Calculated properties

Task: estimate the HSE06 result for substitutional scandium on the hafnium site (Sc_Hf) in a sheet of Hf1 S2 Te2 Zr1 (1 of 6 replaced) (remark: doubtful: it includes the strain energy of another functional's geometry).
Answer: ΔE_sub -0.30 eV

Task: estimate the r²SCAN result for a neutral palladium antisite on the copper site (Pd_Cu) (site 3 of 4) in trigonal Au2 Cu4 Pd1 Sn5 [P3m1, No. 156] (36-atom supercell).
Answer: average DOS within approximately ±0.4 eV of the Fermi level 0.401 states/eV per atom

Q: What does HSE06 give for substitutional lead on the bismuth site (Pb_Bi) in hexagonal Bi2 Rh1 Zr6 [P-62m, No. 189] (1 of 6 replaced)?
A: The average DOS within approximately ±0.4 eV of the Fermi level is 0.618 states/eV per atom.

Q: What does r²SCAN give for monoclinic As3 La8 P1 Se4 [C2, No. 5]?
A: The atomic volume is 28.9 A^3/atom.

Q: What does r2SCAN+SOC give for substitutional tellurium on the indium site (Te_In) in NaCl-type indium phosphide (1 of 27 replaced) (remark: doubtful)?
A: The average DOS within approximately ±0.4 eV of the Fermi level is 0.362 states/eV per atom.

Task: estimate the GGA-PBEsol result for CaMg6Y2 [P6/mmm].
Answer: E_f -0.06 eV/atom

Q: What does GGA-PBEsol give for a (101) slab of tetragonal Rh5 Si1 Zn4 [P4/mmm, No. 123] (d_slab = 5.8 Å)?
A: The surface energy σ is 2.29 J/m2.

Task: estimate the r²SCAN result for a (100) slab of tetragonal Al1 Y2 Zn2 [P4/mbm, No. 127] (d_slab = 10.4 Å).
Answer: surface energy σ 1.29 J/m2

Task: estimate the GGA-PBEsol result for a (100) slab of monoclinic Al6 As1 Sb5 [C2, No. 5] (d_slab = 19.3 Å).
Answer: calculated lowest direct band-gap energy E_dir 0.568 eV

Q: What does HSE06 give for Li substituting for Ga in Zr4GaSi [I422] (1 in 4)?
A: The average DOS within approximately ±0.4 eV of the Fermi level is 0.627 states/eV per atom.

Q: What does GGA-PBEsol give for trigonal Al1 La1 Pb2 [P-3m1, No. 164]?
A: The bulk modulus is 48 GPa.

Task: estimate the vdW-DF3-opt1 result for a (100) slab of monoclinic Al4 Cu3 Ir4 Mo1 [C2, No. 5] (d_slab = 12.2 Å).
Answer: E_vac − E_F 4.94 eV

Q: What does r²SCAN give for Li substituting for Cu (site 1 of 2) in La3Cu2BiO8 [P4mm] (1 in 4) (remark: doubtful: the average over energy may be far from the value at the Fermi level itself, and can even change the other way)?
A: The average DOS within approximately ±0.4 eV of the Fermi level is 0.203 states/eV per atom.

Task: estimate the HSE06 result for a (100) slab of tetragonal Al2 Zr3 [P42/mnm, No. 136] (d_slab = 11.4 Å) (remark: doubtful: it includes the strain energy of another functional's geometry).
Answer: surface energy σ 2.04 J/m2

Q: What does BLYP give for a neutral aluminum antisite on the iridium site (Al_Ir) in tetragonal Al2 Ir1 O6 [P42/mnm, No. 136] (36-atom supercell)?
A: The average DOS within approximately ±0.4 eV of the Fermi level is 0.411 states/eV per atom.

Q: What does GGA-PBEsol give for tetragonal Fe2 La3 N3 P2 [I4/mmm, No. 139]?
A: The E_f is -1.33 eV/atom.

Q: What does PBEsol+DMFT give for orthorhombic Ge4 Mo1 W1 [Cmmm, No. 65]?
A: The max. long-lived d moment (PM state) is 0.000 μ_B, the largest unscreened (instantaneous) d-shell local moment is 1.708 μ_B and the mass enhancement m*/m is 1.039.

Q: What does r²SCAN give for tetragonal Pd6 Pt1 Rh1 [P4/mmm, No. 123]?
A: The average DOS within approximately ±0.4 eV of the Fermi level is 1.604 states/eV per atom.

Q: What does HSE06 give for substitutional selenium on the iodine site (Se_I) (3-fold site) in monoclinic Be1 I3 Rb1 [C2/m, No. 12] (1 of 18 replaced)?
A: The calculated width of the largest electronic gap close to E_F is 3.027 eV, the calculated ε(lowest unoccupied) − ε(highest occupied) is 1.702 eV, the total spin magnetic moment of the cell is 1 μ_B and the max. atomic spin moment m_s is 0.434 μ_B.

Task: estimate the HSE06 result for a (100) slab of orthorhombic Bi2 Co2 Sc1 Ta1 [Pmn21, No. 31] (d_slab = 4.3 Å).
Answer: electron affinity χ 3.59 eV

Q: What does r2SCAN+SOC give for the (001) surface of Sr5Ga2 [C2/c] (4.0 Å film)?
A: The average DOS within approximately ±0.2 eV of the Fermi level is 1.468 states/eV per atom.

Q: What does PET-MAD-S 1.6 (machine-learned potential) give for the (010) surface of InAl3P3As [Cm] (4.0 Å film)?
A: The surface energy σ is 0.71 J/m2.

Task: estimate the r2SCAN+rVV10 result for a neutral Pd vacancy (next to 2 Ni, 2 Pd and 6 Si) in IrPd3Ni4Si8 [Cm] (32-atom cell, from the pure elements) (remark: doubtful: it includes the strain energy of another functional's geometry).
Answer: formation energy 2.21 eV

Task: estimate the LDA result for substitutional gallium on the germanium site (Ga_Ge) in tetragonal Co1 Ge1 Hf1 [P4/nmm, No. 129] (1 of 8 replaced).
Answer: average DOS within approximately ±0.4 eV of the Fermi level 0.744 states/eV per atom